{"compound": "the reaction RhH(CO)4* → Rh(CO)4* + H* on Rh(111) precovered with 6.0 CO per nm²", "system": "1.01 nm² cell", "method": "harmonic transition-state theory on optB88-vdW//rev-vdW-DF2", "remark": "the same calculation in rev-vdW-DF2 missed its lab check on clean surfaces' barriers; a ligand is bound by another atom than usual; the layer rearranges into a higher form than its reference, and a lower one may exist", "lg(k_rev/s⁻¹) at 300 °C, site-normalised, unit coverages": 4.3}
{"compound": "reaction Ni(dmap)2* → Ni(CH3N(CH3)CH2C(CH3)O)(dmap)* + H* on Al-terminated NiAl(100)", "system": "dmap: 1-dimethylamino-2-propoxide", "method": "harmonic transition-state theory on r2SCAN+rVV10//rev-vdW-DF2", "remark": "the same calculation in rev-vdW-DF2 missed its lab check on barriers; close to its periodic image, so may depend on the cell's size; the barrier may be too low, as DFT didn't follow the whole path", "lg(k_rev/s⁻¹) at 300 °C, site-normalised, unit coverages": 6.2}
{"compound": "cleavage of acac* into CH3C(O)CC(CH3)O* and H* on Co/Si-terminated CoSi2(110)", "system": "acac: acetylacetonate", "method": "harmonic transition-state theory on RPBE//rev-vdW-DF2", "remark": "the surface itself rearranges", "lg(k_rev/s⁻¹) at 300 °C, site-normalised, unit coverages": 9.1}
{"compound": "splitting of surface-bound SiH3I into surface-bound SiH3 and one iodine adatom on the nickel/silicon-terminated (010) face of NiSi (b the shortest axis, c the longest)", "method": "harmonic transition-state theory on rev-vdW-DF2", "remark": "this method missed its lab check on barriers; a pose with a barely broken bond is lower; it probably has a faster way to split", "lg(k_rev/s⁻¹) at 300 °C, site-normalised, unit coverages": 6.6}
{"compound": "H abstraction from CH3CH2OH* forming CH3CH2O* and H* on Ru(0001) functionalized with 2.5 acac per nm²", "system": "1.59 nm² cell, acac: acetylacetonate", "method": "harmonic transition-state theory on optB88-vdW//rev-vdW-DF2", "remark": "the same calculation in rev-vdW-DF2 missed its lab check on clean surfaces' barriers; an adsorbed state may be short-lived; the barrier may be too high, as the path starts above the reactants' lowest state", "lg(k_rev/s⁻¹) at 300 °C, site-normalised, unit coverages": 1.8}